Computed values

At the r2SCAN+rVV10 level, the etch step SF4(g) → F (on 2 Zn) + SF3 (on 1 O) (SF4 breaking its S-F bond) on bare wurtzite ZnO(10-10) (1.34 nm² cell) (remark: not checked against measurements) shows an E_rxn (product minus isolated reactants) of -1.48 eV.
According to r2SCAN+rVV10, Tb-doped polar orthorhombic Hf0.5Zr0.5O2 (Pca2₁) with Tb on 6.25% of cation sites and charge-compensating vacancies on 1.56% of O sites (zero stress, single Hf15Zr15Tb2O63 SQS, single domain, axis 1 ∥ long axis, axis 3 ∥ P (fluorite reference)) (remark: not checked against measurements) has an elastic stiffness constant C44 of 87 GPa, an elastic stiffness constant C55 of 82 GPa and an elastic stiffness constant C66 of 118 GPa.
According to ωB97X-D3(BJ), the gas-phase reaction Hf(MeCp)2(CH3)2 + SiH(NH2)3 → HfH(MeCp)(CH3)2 + Si(NH2)3(cyclo[C(CH3)CHCHCHCH]) (second reactant: a molecular model of a hydride on nitride; surface modeled: silicon nitride) has a change in entropy from reactants to products at 298 K and 1 bar of 59.0 J/(mol K) and a change in zero-point energy on reaction of -16.1 kJ mol⁻¹.
At the ωB97M-V/C-PCM//B3LYP-D4 level, the aqueous cleavage of the Al-O bond of AlCl2(H2O)-OAl(OH)2(H2O) (a cluster model of Al2O3) by water (3 further explicit waters, in pure water, hydrolysis) (remark: this method missed its lab check; the change with temperature is unreliable; the metal has fewer neighbors than in many solids, so may react far more easily than its film; the metal may hold too few waters; ωB97M-V's barriers on metals are below measured ones; forms with a further bridge, which can be much lower, were left out) shows a log10(k_Eyring/s⁻¹) per bond at 80 °C in pure water of 4.6 and a log10(k_Eyring/s⁻¹) per bond at 160 °C in pure water of 6.2.
At the harmonic transition-state theory on r2SCAN+rVV10//rev-vdW-DF2 level, the reaction Cu(P(CH3)3)(Cp)* → Cu(Cp)* + P(CH3)3* on Al/Cu-terminated θ-CuAl2(101) (remark: the same calculation in rev-vdW-DF2 missed its lab check on barriers; a bond is so stretched that an adsorbate may be little more than its pieces) shows a log10(kf/s⁻¹) at 200 °C of 6.0, a log10(kf/s⁻¹) at 300 °C of 7.2 and a log10(kf/s⁻¹) at 400 °C of 8.0.
At the DFT-HSE06 level, Ge at a substitutional site paired with a C interstitial defect in diamond cubic Si in Fd-3m (net spin moment: 1 μB for charge +1, 0 μB for charge 0) shows a donor level (0/+1) above Ev of 0.32 eV and a donor level (0/+1) below Ec of 0.82 eV.
At the r2SCAN+rVV10 level, a neutral Cd atom on In's site in clean InP(001)-2×4 with mixed dimers (2.77 nm² cell) shows a q_Bader(Cd), first atomic layer of 0.27 e, a Bader charge of the Cd atom (in the second atomic layer (a fourfold site next to one cation)) of 0.55 e, a Bader charge of the Cd atom (in the second atomic layer (a fourfold site next to two cations)) of 0.34 e, a Bader charge of the Cd atom (in the second atomic layer (a threefold site next to one cation)) of 0.44 e, a q_Bader(Cd), fourth atomic layer of 0.67 e and a net atomic charge of Cd from Bader analysis, sixth layer of 0.63 e.
At the transition-state theory on PBEsol with r2SCAN+rVV10's prefactor level, a Cr monomer on Al(100) (remark: the same calculation in r2SCAN+rVV10 missed its lab check on barriers; the prefactor is assumed, and may be tenfold off) shows an atomic exchange rate per path, adatom with surface atom, at 25 °C of 2e+10 s⁻¹, an atomic exchange rate per path, adatom with surface atom, at 100 °C of 6e+10 s⁻¹ and an atomic exchange rate per path, adatom with surface atom, at 250 °C of 2.1e+11 s⁻¹.
At the PBEsol on HSE06 geometries level, Al substituting for Si paired with Mg substituting for Si in 4H-SiC in P63mc (4H polytype, charge 0, spin 3/2, on the hexagonal site of Si and the quasi-cubic site of Si, about Cs symmetry, nucleus: Si with 4 C at 1.86 to 1.89 Å, 3.69 Å from the atom with the most spin, mean of 2 alike) shows a ∫(ρ↑ − ρ↓) dV over the atom's Voronoi cell of 0.009 electrons.
According to DFT-PBEsol, the band of the Si-N stretch of NH2 bonded to Hf and Si (4 modes per cell) at the reacting site after the step N-H* + Hf(OMe)4 → N-Hf(OMe)3* + MeOH on (0001) face of beta-Si3N4 carrying 6.0 NH2 sites and 6.0 NH sites per nm² (lateral cell size 1.5 nm²) (remark: such values missed their lab check in r2SCAN+rVV10; the product may have lower forms) has a harmonic band position averaged over modes with intensities as weights of 805 cm-1.
At the PBEsol on rescaled r2SCAN geometries level, an Ar interstitial defect in cubic RuSi in Pm-3m (kick-out configuration with Ar on the Si site, P_Ar = 1 bar, in the absence of compound formation) (remark: not checked against measurements; the small cell strains the interstitial, raising its energy) shows a common logarithm of the equilibrium Ar-to-host atom ratio in solid solution at 100 °C of -184.4, a common logarithm of the equilibrium Ar-to-host atom ratio in solid solution at 400 °C of -104.9 and a common logarithm of the equilibrium Ar-to-host atom ratio in solid solution at 800 °C of -68.0.
According to DD-PBE0 on HSE06 geometries, Ir substituting for In in cubic In2O3 (charge +2, spin 1, on the In site with 6 O at a mean 2.18 Å, about Ci symmetry, nucleus: Ir with 6 O at 1.90 to 2.02 Å, part of the defect and with the most spin) (remark: transition-metal guests' couplings missed their lab check; the orbital term is left out, and may be large; the isotropic part lacks core polarization) has an anisotropic ¹⁹³Ir hyperfine constant b (A∥ = a + 2b) of 10.5 MHz.
According to optB88-vdW//rev-vdW-DF2, Ir(CH2CHCH2)2* + O* -> Ir(CH2CHCH2)(CH2CHCH)* + OH* on Ir (111) (remark: the same calculation in rev-vdW-DF2 missed its lab check) has an energy barrier measured from the isolated adsorbed reactants of 1.18 eV.
At the ωB97M-V/SMD//B3LYP-D4 level, the first intermediate in the aqueous oxidation of the Si-Sb bond of SiH2(OH)-SbH2 (a cluster model of antimony-doped silicon) by H2O2 with F⁻ (3 further explicit waters, etchant at 1 mol/L, its parts already together, multistep oxidation; at this point: adduct) shows a Wiberg bond index of the Si–Sb bond to the leaving group of 0.70, an IAO charge on the central Si atom of 1.06 e and an IAO charge q(Sb) of the leaving atom of -0.15 e.
According to transition-state theory on r2SCAN+rVV10, a single In adatom on Pt(111) (remark: this method missed its lab check on barriers; the program warned about an electronic state; only a scale, as the barrier is under 3 kT) has a single-path hopping rate in the most favorable direction at 250 °C of 1.3e+11 s⁻¹ and a single-path hopping rate in the most favorable direction at 400 °C of 2.2e+11 s⁻¹.
At the harmonic transition-state theory on optB88-vdW//rev-vdW-DF2 level, the reaction Si2H6* → SiH3SiH2* + H* on Si-terminated TaSi2(10-12) precovered with 7.9 CH3 per nm² (simulation cell of 1.53 nm² in the surface plane) (remark: the same calculation in rev-vdW-DF2 missed its lab check on clean surfaces' barriers; the surface itself rearranges; an adsorbed state may be short-lived; it may split as it lands; the layer has a lower arrangement that the search missed; the layer rearranges into a higher form than its reference, and a lower one may exist; the barrier may be too low, as DFT didn't follow the whole path) shows a log10(kf/s⁻¹) at 200 °C of 5.7, a log10(kf/s⁻¹) at 300 °C of 6.5 and a log10(kf/s⁻¹) at 400 °C of 7.0.